DFT results

At the PBEsol ΔSCF on r2SCAN+rVV10 geometries level, a C atom (in C4H10GaO3; bonded to 3 H and C; one of 2 alike) of the adsorbed product of the step O-GaEt2* + O3 → O-GaEt(OOOEt)* (earlier: GaEt3 binds at O-H and loses Et as C2H6) on α-cristobalite SiO2(101) with 4.9 Q³ silanols/nm² (adsorption density 0.61 nm⁻²) (remark: its lab check passed, but had no case like this; the product may have lower forms) shows an EB(C 1s) (adsorbate-free surface E_vac = 0, calibrated to one experimental line) of 290.02 eV.